Os3ReBaSi4 (space group Cm), gap: HSE06 by r2SCAN, with independent particles => thickness for an optical density of 3 at 193 nm 56 nm, film's refractive index n at 193 nm 1.94, film's extinction coefficient k at 193 nm 1.90
ThOsSb3 (space group Pbcm), gap: HSE06 by r2SCAN, with independent particles => thickness for an optical density of 3 at 193 nm 41 nm, film's refractive index n at 193 nm 1.72, film's extinction coefficient k at 193 nm 2.57
HfZrO (space group Cmmm), gap: HSE06 by r2SCAN, with independent particles => thickness for an optical density of 3 at 193 nm 56 nm, film's refractive index n at 193 nm 1.57, film's extinction coefficient k at 193 nm 1.94
AlGa3Cd4Ag4Te6Se6 (space group P1), gap: HSE06 by r2SCAN with the gap of HSE06, with independent particles => thickness for an optical density of 3 at 193 nm 51 nm, film's refractive index n at 193 nm 2.11, film's extinction coefficient k at 193 nm 2.05
Cu2LuLi2Te4 (space group P-3m1), gap: HSE06 by r2SCAN+D4, with independent particles => thickness for an optical density of 3 at 193 nm 52 nm, film's refractive index n at 193 nm 2.01, film's extinction coefficient k at 193 nm 2.04